First-principles data

[r²SCAN+rVV10] freestanding Hf0.5Zr0.5O2 membrane with (112) faces and 8 cation layers, derived from the tetragonal P42/nmc polymorph, indexed on a 3.6 × 3.6 × 5.2 Å cell, Hf and Zr in alternate planes, with 1 × (O replaced by 2 F) on each face per 37 Å² cell (remark: not checked against measurements; it may have no barrier to the lower form; only metastable): ECN of cation layer 7 from the higher-vacuum-level face = 6.1, ECN of cation layer 8 from the higher-vacuum-level face = 5.6